First-principles data

BaSrHfTiO6 [No. 216]; DFT (r2SCAN) (remark: doubtful); hole effective mass (harmonic mean over directions): 1.214 m_0
ordered Hf0.5Zr0.5N [No. 123]; DFT-PBE; lowest Γ-point phonon frequency excluding acoustic modes (imaginary reported as negative): 166.5 cm^-1
Ag2CuSn [No. 6]; SevenNet-0 (machine-learned potential); volume: 17.8 Å³ per atom
Au2Pd2SnSb [No. 25]; DFT-PBE; heat of formation: 0.02 eV atom⁻¹